First-principles data

r²SCAN gives the Cu2S2Se2SiZn(30-1) surface (C2, no. 5) a γ_surf of 0.5 J/m^2.

r²SCAN predicts that the (331) surface of PdPtIn2 (Fm-3m) has a γ_surf of 0.9 J/m^2.

r²SCAN predicts that the (10-11) surface of Al4RhF15 (R-3) (remark: may be polar) has a γ_surf of 1.2 J/m^2.

r²SCAN gives the AlK3O3(11-1) surface (C2/m, no. 12) a γ_surf of 0.4 J/m^2.

RPBE gives the Dy2Ga9Ir3(310) surface (Cmcm, no. 63) a γ_surf of 1.1 J/m^2.

r²SCAN gives the BInN2(211) surface (I-42d, no. 122) (remark: may be polar) a γ_surf of 1.5 J/m^2.

r2SCAN+rVV10 gives the CdF23Mg8Na7O(10-1) surface (Pm, no. 6) a γ_surf of 0.9 J/m^2.

r²SCAN gives the (001) surface of Fe4GaAl5 (Pmmm) a γ_surf of 1.0 J/m^2.

r²SCAN gives the Cu3In3Ni2Pd4(001) surface (P-1, no. 2) (spin-restricted) a γ_surf of 1.3 J/m^2.

r²SCAN predicts that the O5PaV(100) surface (P21/c, no. 14) has a γ_surf of 0.8 J/m^2.

r2SCAN+rVV10 gives the Bi3Cs6F20K(310) surface (Fmm2, no. 42) a γ_surf of 0.2 J/m^2.

r²SCAN gives the OsPReSi2(021) surface (Pbcn, no. 60) a γ_surf of 2.0 J/m^2.

r²SCAN gives the BaSc2Te4(110) surface (Cmcm, no. 63) a γ_surf of 0.4 J/m^2.

r2SCAN+rVV10 gives the Ba3F3N(0001) surface (R-3, no. 148) a γ_surf of 0.4 J/m^2.

r²SCAN gives the As16Ga14MnSn(110) surface (I-42m, no. 121) a γ_surf of 0.7 J/m^2.

r²SCAN gives the Ag6Al2Co(109) surface (I4/mmm, no. 139) a γ_surf of 1.2 J/m^2.

r²SCAN predicts that the As7ClGa32P24(110) surface (P-43m, no. 215) has a γ_surf of 0.7 J/m^2.

r²SCAN gives the O5Sc2Sr2(111) surface (C2/m, no. 12) (remark: perhaps lowered by a distortion) a γ_surf of 0.9 J/m^2.

r2SCAN+rVV10 predicts that the Ga2I8Mg(311) surface (C2/m, no. 12) has a γ_surf of 0.1 J/m^2.

r²SCAN predicts that the La2Ni2Se(20-23) surface (P63/mmc, no. 194) (remark: perhaps lowered by a distortion) has a γ_surf of 1.0 J/m^2.

r²SCAN gives the HfSi4Ti(001) surface (Amm2, no. 38) a γ_surf of 1.8 J/m^2.

r²SCAN gives the (110) surface of Ba2AlNbO6 (Fm-3m) (another cut) (remark: may be polar) a γ_surf of 3.3 J/m^2.

r²SCAN predicts that the (110) surface of NdAlO3 (Cmcm) has a γ_surf of 1.3 J/m^2.

r²SCAN gives the Al2AsP(120) surface (Pmc21, no. 26) a γ_surf of 0.8 J/m^2.

r²SCAN gives the Au2BaSe4Sn(010) surface (C2221, no. 20) a γ_surf of 0.3 J/m^2.

r2SCAN+rVV10 gives the LiVO3·H2O(001) surface (P21/m, no. 11) a γ_surf of 0.5 J/m^2.

r2SCAN+rVV10 gives the Cu3S12Sb4Sr4(011) surface (P1, no. 1) a γ_surf of 0.6 J/m^2.

r²SCAN predicts that the (10-11) surface of K3Pd8Hg (R3m) has a γ_surf of 0.8 J/m^2.

r²SCAN predicts that the Ca2CuLa2S12Sb4(101) surface (P1, no. 1) has a γ_surf of 0.3 J/m^2.

r²SCAN predicts that the NbRe4Ta2W2(109) surface (I4/mmm, no. 139) has a γ_surf of 3.2 J/m^2.

r²SCAN gives the Be3N3Ta(20-21) surface (P-6m2, no. 187) (remark: may be polar) a γ_surf of 2.4 J/m^2.

r²SCAN gives the La3Nb8O24(100) surface (C2/m, no. 12) a γ_surf of 1.0 J/m^2.